Simulation summary

| formula | symmetry | system | functional | result |
|---|---|---|---|---|
| triclinic PtRuNi2Si2Ge2 | No. 1 | 2 + 2 superlattice | PET-OMat-S (machine-learned potential) | K_0 157 GPa |
| CsSnBrI2 perovskite | No. 123 | - | DFT-PBEsol | K_0 19 GPa |
| trigonal ZnCdHg2S4 | No. 156 | 1 + 1 superlattice | Stillinger-Weber (force field) | K_0 76 GPa |
| orthorhombic Ta3AsP2 | No. 44 | - | DFT-PBE | density of electronic states g(E) within roughly 0.4 eV on either side of the Fermi level 0.190 states/eV per atom |